DFT results

a-InGaZnO4 at a low density of 5.24 g/cm³, O atom (bonded to 1 In, 1 Ga and 1 Zn; 3.63 Å from the defect) at interstitial H (charge -1; as a hydroxyl; nearest metals Ga at 2.5 Å, Zn at 2.5 Å, In at 2.7 Å, Zn at 3.0 Å and In at 3.1 Å) by HSE06 on r2SCAN geometries (remark: such values missed their lab check; a learned potential made the glass; it may ionize in a larger cell; metals trap two of the electrons, and in HSE06 such forms are almost never as stable as charge +1; includes a lasting rearrangement of the glass) => NQCC C_Q for ¹⁷O 4.75 MHz